Calculated properties

At the r²SCAN level, Ni₂ZnSi₂ (P3̄m1, no. 164) shows a nickel 3d occupation number per atom of 9.0, an E_F-referenced center of mass of the occupied Ni 3d partial DOS of -2.98 eV, a zinc 3d occupation number per atom of 10, an E_F-referenced center of mass of the occupied Zn 3d partial DOS of -8.07 eV, a silicon 3p occupation number per atom of 3.1 and an E_F-referenced center of mass of the occupied Si 3p partial DOS of -4.98 eV.
At the r²SCAN level, TiCo₆P₄ (P6̄m2, no. 187) shows a titanium 3d occupation number per atom of 3.0, an E_F-referenced center of mass of the occupied Ti 3d partial DOS of -2.62 eV, a cobalt 3d occupation number per atom of 7.9, an E_F-referenced center of mass of the occupied Co 3d partial DOS of -2.50 eV, a phosphorus 3p occupation number per atom of 3.7 and an E_F-referenced center of mass of the occupied P 3p partial DOS of -5.75 eV.
At the r²SCAN+rVV10 level, C₁₈H₁₇N₃OS (P1̄, no. 2) shows a nitrogen 2p occupation number per atom of 3.5, a mean energy of the filled nitrogen 2p states measured from the valence band edge of -4.76 eV, a sulfur 3p occupation number per atom of 3.8 and a mean energy of the filled sulfur 3p states measured from the valence band edge of -3.56 eV.
According to r²SCAN, Mg2Co5GaSi2 (P4/mbm) has a cobalt 3d occupation number per atom of 8.1, an E_F-referenced center of mass of the occupied Co 3d partial DOS of -1.98 eV, a gallium 4s occupation number per atom of 1.2, an E_F-referenced center of mass of the occupied Ga 4s partial DOS of -7.31 eV, a gallium 4p occupation number per atom of 2.7 and an E_F-referenced center of mass of the occupied Ga 4p partial DOS of -3.64 eV.
According to r²SCAN, TiNbAs₂ (P3̄m1, no. 164) has an arsenic 4p occupation number per atom of 3.7 and an E_F-referenced center of mass of the occupied As 4p partial DOS of -3.81 eV.
At the r²SCAN+rVV10 level, Ba₄SbBr₃ (P2/c, no. 13) shows a barium 5p occupation number per atom of 5.9, an E_F-referenced center of mass of the occupied Ba 5p partial DOS of -15.02 eV, an antimony 5s occupation number per atom of 1.8, an E_F-referenced center of mass of the occupied Sb 5s partial DOS of -8.98 eV, an antimony 5p occupation number per atom of 5.0 and an E_F-referenced center of mass of the occupied Sb 5p partial DOS of -2.21 eV.
At the r²SCAN level, Ag₂BiV₃S₆ (P6̄2m, no. 189) shows a silver 4d occupation number per atom of 9.8, an E_F-referenced center of mass of the occupied Ag 4d partial DOS of -3.98 eV, a bismuth 6s occupation number per atom of 1.9, an E_F-referenced center of mass of the occupied Bi 6s partial DOS of -10.38 eV, a bismuth 6p occupation number per atom of 3.3 and an E_F-referenced center of mass of the occupied Bi 6p partial DOS of -2.28 eV.
At the r²SCAN level, MgPtZn (Amm2, no. 38) shows a platinum 5d occupation number per atom of 9.4, an E_F-referenced center of mass of the occupied Pt 5d partial DOS of -3.39 eV, a zinc 3d occupation number per atom of 10 and an E_F-referenced center of mass of the occupied Zn 3d partial DOS of -7.57 eV.
At the r²SCAN+rVV10 level, ZnSn₂F₆ (C2/m, no. 12) shows a zinc 3d occupation number per atom of 10, a mean energy of the filled zinc 3d states measured from the valence band edge of -4.17 eV, a tin 5s occupation number per atom of 1.8, a mean energy of the filled tin 5s states measured from the valence band edge of -3.10 eV, a tin 5p occupation number per atom of 0.9 and a mean energy of the filled tin 5p states measured from the valence band edge of -3.70 eV.
At the r²SCAN level, β-SrUO₄ shows a uranium 6d occupation number per atom of 1.7, a mean energy of the filled uranium 6d states measured from the valence band edge of -3.18 eV, a uranium 5f occupation number per atom of 2.5, a mean energy of the filled uranium 5f states measured from the valence band edge of -1.77 eV, an oxygen 2p occupation number per atom of 4.6 and a mean energy of the filled oxygen 2p states measured from the valence band edge of -2.08 eV.
At the r²SCAN+rVV10 level, C₇H₁₁MnN₂O₄P (P2₁, no. 4) shows a carbon 2p occupation number per atom of 2.7, a mean energy of the filled carbon 2p states measured from the valence band edge of -6.56 eV, a phosphorus 3p occupation number per atom of 1.2, a mean energy of the filled phosphorus 3p states measured from the valence band edge of -6.64 eV, an oxygen 2p occupation number per atom of 5.1 and a mean energy of the filled oxygen 2p states measured from the valence band edge of -4.78 eV.
At the r²SCAN+rVV10 level, C₁₂H₁₀N₁₀Zn (P1̄, no. 2) shows a zinc 3d occupation number per atom of 9.9, a mean energy of the filled zinc 3d states measured from the valence band edge of -5.16 eV, a carbon 2p occupation number per atom of 2.8, a mean energy of the filled carbon 2p states measured from the valence band edge of -5.31 eV, a nitrogen 2p occupation number per atom of 3.3 and a mean energy of the filled nitrogen 2p states measured from the valence band edge of -4.67 eV.
At the r²SCAN level, Ti₆Sn₂O (I4/mmm, no. 139) shows an oxygen 2p occupation number per atom of 5.0 and an E_F-referenced center of mass of the occupied O 2p partial DOS of -7.22 eV.
According to r²SCAN, Ni4As (I4/m) has a nickel 3d occupation number per atom of 8.9, an E_F-referenced center of mass of the occupied Ni 3d partial DOS of -1.94 eV, an arsenic 4s occupation number per atom of 1.6, an E_F-referenced center of mass of the occupied As 4s partial DOS of -12.95 eV, an arsenic 4p occupation number per atom of 3.8 and an E_F-referenced center of mass of the occupied As 4p partial DOS of -5.81 eV.
At the r²SCAN level, Ta6CrPt (I4/mmm) shows a tantalum 5d occupation number per atom of 4.0, an E_F-referenced center of mass of the occupied Ta 5d partial DOS of -2.21 eV, a chromium 3d occupation number per atom of 5.3, an E_F-referenced center of mass of the occupied Cr 3d partial DOS of -1.38 eV, a platinum 5d occupation number per atom of 8.7 and an E_F-referenced center of mass of the occupied Pt 5d partial DOS of -4.85 eV.
At the r²SCAN level, HfPd₇Ge₂ (I4/mmm, no. 139) shows a hafnium 5d occupation number per atom of 2.7, an E_F-referenced center of mass of the occupied Hf 5d partial DOS of -3.46 eV, a palladium 4d occupation number per atom of 9.3, an E_F-referenced center of mass of the occupied Pd 4d partial DOS of -3.57 eV, a germanium 4s occupation number per atom of 1.4 and an E_F-referenced center of mass of the occupied Ge 4s partial DOS of -9.48 eV.